According to r2SCAN on r2SCAN+rVV10 geometries, a surface Ti atom (bonded to 3 N, and to 3 O of the adsorbate; 1.0 Å above the adsorbate-free surface's top heavy atom) beside intact adsorbed O3 on (111)-oriented TiN with one NH on every N site of the next growth layer (adsorbed at an areal density of 1.08/nm²) (remark: an idealized termination; at best metastable, as a reacted form is lower; a bond of the surface opens) has a ground-state q_Bader(Ti) of 2.12 e and a Bader atomic charge q(Ti) in the core-hole final state, hole charge counted of 1.79 e.
According to r2SCAN on r2SCAN+rVV10 geometries, a Ti atom (in C3H9O3Ti; bonded to 3 O, and to 2 O of the surface) of the adsorbed product of the step O-H* + Ti(OMe)4 → O-Ti(OMe)3* + MeOH on anatase TiO2(001) hydroxylated to 4.7 terminal OH groups/nm² (adsorbed at an areal density of 0.78/nm²) (remark: the real surface's full reconstruction is left out; the product may have lower forms) has a ground-state q_Bader(Ti) of 2.27 e, a Bader atomic charge q(Ti) in the core-hole final state, hole charge counted of 2.06 e and an increase in the adsorbate's Bader electron population with the core hole (an overestimate of the charge transfer) of 0.49.